formula & case & method & remark & result \\
\hline
face-centered cubic Al & gold at a substitutional site & r2SCAN & the same calculation in PBEsol missed its lab check & isotropic principal value of the elastic dipole (positive if it expands the crystal) 0.2 eV \\
one Pt atom on suspended graphene with a H-saturated double vacancy, each of its 4 edge atoms bearing one H & - & RPBE on r2SCAN+rVV10 geometries & not checked against measurements; the highest hop lies on one face, not in the crossing; a lower state that displaces an atom of the sheet isn't counted & barrier to pass through the sheet from its deepest site 1.20 eV \\
monoclinic Ga$_2$O$_3$ & oxygen-site carbon, on the O site with 3 Ga neighbours at a mean 1.87 Å, net spin 1 μB at charge +5 and 0 μB at charge +4 & HSE06 & it has rearranged away from the named sites; the same atoms are lower as another defect; an unsure charge correction; one vibration describes it poorly; such barriers missed their lab check, and real ones can be far lower & classical capture barrier from the configuration-coordinate curves (electron capture at charge +5) 1.33 eV; Marcus capture barrier (electron capture at charge +5) 0.49 eV \\
pseudomorphic Ru overlayer on fcc Co(110) & - & r2SCAN+rVV10 & - & biaxial misfit strain (positive if stretched) (against fcc (110) at the same volume per atom) -7.1 % \\
α-cristobalite SiO2(101) with 4.9 F per nm², after adsorbing 4.9 HF per nm² & reaction HF(g) → HF(surface, split or whole), 1.63 nm² cell & HSE06//r2SCAN+rVV10 & not checked against measurements; a rebuilt layer, which a real surface needn't reach & mean reaction energy (from zero up to this coverage) -0.43 eV; mean reaction energy (from 3.7 per nm² up to this coverage) -0.52 eV \\
Si-O bond breaking by NH$_3$(aq) in SiO$_2$ modeled as a Si(OH)$_2$F-OSiH$_3$ cluster & 3 further explicit waters, etchant at 1 mol/L, associative path & ωB97M-V/C-PCM//B3LYP-D4 & this method missed its lab check & Gibbs energy of the reactant complex relative to the separated reactants (25 °C) 15.5 kJ/mol; Gibbs energy of the first transition state relative to the separated reactants (Si-N forms, 25 °C) 40.8 kJ/mol; Gibbs energy of the first intermediate relative to the separated reactants (adduct, 25 °C) 22.7 kJ/mol; Gibbs energy of the second transition state relative to the separated reactants (Si-O forms, 25 °C) 64.8 kJ/mol; Gibbs energy of the second intermediate relative to the separated reactants (adduct, 25 °C) 61.1 kJ/mol; Gibbs energy of the third transition state relative to the separated reactants (3 H transfers, 25 °C) 101.1 kJ/mol \\
the gas-phase dissociative electron attachment e⁻ + FeF2(CO)3 → FeF(CO)3 + F⁻ & - & r2SCAN-D4//ωB97X-D3(BJ) & not checked against measurements; a ground state's spin is unsure & thermochemical threshold energy at 0 K 0.00 eV \\
monoclinic HfO$_2$ & oxygen-site fluorine, threefold O site, charge +1 & HSE06 & - & distance from F to O (the nearest O) 2.47 Å; stretching force constant between F and O (the nearest O) 4.0 eV/Å²; distance from F to O (the 2nd nearest O) 2.52 Å; stretching force constant between F and O (the 2nd nearest O) 3.7 eV/Å² \\